Simulation summary

Compound  Space group  Method  Result
cubic perovskite cesium lead bromide  -  r2SCAN+rVV10 shifted to the HSE06 gap  refractive index at long wavelengths 2.08; electronic permittivity 4.34; refractive index at 589 nm 2.35; onset of direct absorption at 1 per μm 2.16 eV; calculated onset above band gap 0.03 eV; onset of direct absorption at 10 per μm 3.01 eV
monoclinic At2Cl  C2, no. 5  r2SCAN+rVV10 shifted to the HSE06 gap  refractive index at long wavelengths 2.65; electronic permittivity 7.01; refractive index at 589 nm 3.38; birefringence at long wavelengths 0.993; birefringence at 589 nm 1.657; onset of direct absorption at 1 per μm 2.25 eV
rhombohedral cesium hexabromouranate(V) (CsUBr6)  R-3m, no. 166  r2SCAN+U shifted to the HSE06 gap  refractive index at long wavelengths 1.89; electronic permittivity 3.57; refractive index at 589 nm 1.99; birefringence at long wavelengths 0.022; birefringence at 589 nm 0.023; onset of direct absorption at 1 per μm 2.80 eV
tetragonal AlGaO6Te  P4_2nm, no. 102  r2SCAN shifted to the HSE06 gap  refractive index at long wavelengths 1.89; electronic permittivity 3.56; refractive index at 589 nm 1.92; birefringence at long wavelengths 0.081; birefringence at 589 nm 0.080; Abbe number 46
monoclinic Fe2LuO4  Pm, no. 6  r2SCAN+U shifted to the HSE06 gap  refractive index at long wavelengths 2.40; electronic permittivity 5.76; refractive index at 589 nm 1.95; birefringence at long wavelengths 0.541; birefringence at 589 nm 0.929; onset of direct absorption at 1 per μm 1.58 eV
tetragonal H8I6N2Re  P4/mnc, no. 128  r2SCAN+rVV10 shifted to the HSE06 gap  refractive index at long wavelengths 2.25; electronic permittivity 5.05; refractive index at 589 nm 2.59; birefringence at long wavelengths 0.041; birefringence at 589 nm 0.139; onset of direct absorption at 1 per μm 2.25 eV
KMnCr2O8  P-1  r2SCAN+U shifted to the HSE06 gap  refractive index at long wavelengths 2.09; electronic permittivity 4.38; refractive index at 589 nm 2.22; birefringence at long wavelengths 0.099; birefringence at 589 nm 0.173; onset of direct absorption at 1 per μm 2.66 eV
trigonal I6MnPt  P-31m, no. 162  r2SCAN+U+rVV10 shifted to the HSE06 gap  refractive index at long wavelengths 2.60; electronic permittivity 6.76; refractive index at 589 nm 3.10; birefringence at long wavelengths 0.010; birefringence at 589 nm 0.210; onset of direct absorption at 1 per μm 1.77 eV
monoclinic CsCu2RbSe4Zr  P2, no. 3  r2SCAN+rVV10 shifted to the HSE06 gap  refractive index at long wavelengths 2.35; electronic permittivity 5.51; refractive index at 589 nm 2.51; birefringence at long wavelengths 0.144; birefringence at 589 nm 0.185; Abbe number 9.9
monoclinic AgCuGa2Se2Te2  C2, no. 5  r2SCAN+rVV10 shifted to the HSE06 gap  refractive index at long wavelengths 3.00; electronic permittivity 8.98; refractive index at 589 nm 3.48; birefringence at long wavelengths 0.046; birefringence at 589 nm 0.085; onset of direct absorption at 1 per μm 1.25 eV
tetragonal Cs4GeSe4  P4_2/nmc, no. 137  r2SCAN+rVV10 shifted to the HSE06 gap  refractive index at long wavelengths 2.01; electronic permittivity 4.02; refractive index at 589 nm 2.10; birefringence at long wavelengths 0.017; birefringence at 589 nm 0.019; Abbe number 13
monoclinic IrNa3O6Sc2  C2/m, no. 12  r2SCAN shifted to the HSE06 gap  refractive index at long wavelengths 2.00; electronic permittivity 3.98; refractive index at 589 nm 2.04; birefringence at long wavelengths 0.172; birefringence at 589 nm 0.195; Abbe number 30
rhombohedral F6FeSc  R-3, no. 148  r2SCAN+U shifted to the HSE06 gap  refractive index at long wavelengths 1.50; electronic permittivity 2.25; refractive index at 589 nm 1.52; birefringence at long wavelengths 0.004; birefringence at 589 nm 0.004; Abbe number 48
monoclinic Bi2Na3PuS6  C2/m, no. 12  r2SCAN shifted to the HSE06 gap  refractive index at long wavelengths 2.41; electronic permittivity 5.82; refractive index at 589 nm 2.52; birefringence at long wavelengths 0.165; birefringence at 589 nm 0.195; Abbe number 18
C16H20N6O8Zn  P-1  r2SCAN+rVV10 shifted to the HSE06 gap  refractive index at long wavelengths 1.83; electronic permittivity 3.36; refractive index at 589 nm 1.91; birefringence at long wavelengths 0.453; birefringence at 589 nm 0.536; Abbe number 13
trigonal CsF6KW  P-31c, no. 163  r2SCAN+U shifted to the HSE06 gap  refractive index at long wavelengths 1.44; electronic permittivity 2.08; refractive index at 589 nm 1.46; birefringence at long wavelengths 0.011; birefringence at 589 nm 0.010; onset of direct absorption at 1 per μm 6.15 eV